Computed values

- Co₂CuNi (R3̄m): PET-OMat-S (machine-learned potential) (remark: without LO-TO splitting) highest phonon wavenumber at q = 0 (without LO–TO splitting) 278 cm^-1